Computed values

When an N dangling bond (backed by two Si) with added H near the interface of nitrided SiO2 on Si(110) (at a depth of 0.2 Å in the Si from interface 2) is calculated with HSE06 (remark: one site in one model; the defect moves or rebonds away from this site; a lower structure may be missing; this method missed its lab check), the binding energy (positive if bound) relative to interstitial H 5.3 Å into the amorphous SiO2 (Fermi level at the VBM of Si) is 1.14 eV, the binding energy (positive if bound) relative to interstitial H 5.3 Å into the amorphous SiO2 (Fermi level at mid-gap of Si) is 2.27 eV and the binding energy (positive if bound) relative to interstitial H 5.3 Å into the amorphous SiO2 (Fermi level at the CBM of Si) is 2.36 eV.